{"compound": "rhombohedral indium copper oxide (InCu3O2)", "space_group": "R-3m, No. 166", "method": "PBE+D3(BJ)", "remark": "doubtful: it includes the strain energy of another functional's geometry", "formation energy per atom [eV per atom]": -0.4}